First-principles data

Q: What does DFT-PBEsol give for (Ca, Si)-codoped w-AlN with Ca on 16.7% and Si on 16.7% of cation sites ((0001) film at +1% biaxial strain, one quasi-random Al32Ca8Si8N48 cell, single domain) (remark: not checked against measurements)?
A: The stiffness tensor element c11 is 281 GPa, the stiffness tensor element c12 is 115 GPa, the stiffness tensor element c13 is 99 GPa, the stiffness tensor element c33 is 260 GPa and the stiffness tensor element c44 is 89 GPa.

Q: What does DFT (r2SCAN) give for an O atom (bonded to 2 In and 1 Ga; 3.99 Å from the defect) at an O vacancy (charge +2; the missing O was bonded to 1 In and 2 Ga; nearest metals Ga at 2.0 Å, In at 2.4 Å, Ga at 2.6 Å, Zn at 2.6 Å and In at 3.2 Å) in In-Ga-Zn oxide (amorphous, 1:2:1 metal atomic ratio) (remark: not checked against measurements; a learned potential made the glass; includes a lasting rearrangement of the glass; without the cell's charged background, about 0.2 eV higher per unit of positive charge; with the core hole its sign may differ)?
A: The initial-state O 1s core-level binding energy shift relative to the O average in the defect-free film is -0.44 eV and the initial-state contribution to the O 1s binding energy shift, referenced to the same atom with no defect present is -0.07 eV.

Task: estimate the r2SCAN-D4/SMD//B3LYP-D4 with no outer waters and a literature proton hydration energy result for the reaction [Ni(C2H3N3)(H2O)5]²⁺ ⇌ [Ni(C2H2N3)(H2O)5]⁺ + H⁺ in aqueous solution (ligand, in any protonation state: 1,2,4-triazole) (remark: the same calculation in ωB97M-V/SMD missed its lab check; the method's mean absolute error on like measurements is 4.0 log units).
Answer: pK_a at 25 °C 5.3

Task: estimate the r2SCAN+rVV10 result for a C atom (in C12H15Hf; bonded to 3 C and Hf; one of 2 alike) of the adsorbed product of the step O-Hf(MeCp)2(OMe)* → O-HfH(MeCp)2* + H2C=O (earlier: Hf(MeCp)2Me(OMe) binds at O-H and loses Me as CH4) on low-cristobalite SiO2 (101) facet terminated by single silanols at 4.9/nm² (coverage 0.61 per nm²) (remark: the product may have lower forms).
Answer: smallest bond length d(C–C) 1.42 angstrom, longest C–C bond 1.49 angstrom, internuclear distance of the carbon-hafnium bond 2.55 angstrom and height above the topmost non-hydrogen atom of the adsorbate-free surface 3.0 angstrom